Calculated properties

* W on Ga's site with added F near the interface of amorphous SiO2 on amorphous InGaZnO4 (model 2), 4.0 Å into the amorphous InGaZnO4 from interface 1: r2SCAN (remark: one site in one model; includes a wider rearrangement of the stack; an unsure charge correction; not checked against measurements) binding energy (positive if bound) relative to interstitial F 7.0 Å into the amorphous InGaZnO4, Fermi level at the VBM of amorphous InGaZnO4 0.42 eV, binding energy (positive if bound) relative to interstitial F 7.0 Å into the amorphous InGaZnO4, Fermi level at mid-gap of amorphous InGaZnO4 0.96 eV, energy to release F to an interstitial site 7.0 Å into amorphous InGaZnO4, Fermi level at the CBM of amorphous InGaZnO4 0.96 eV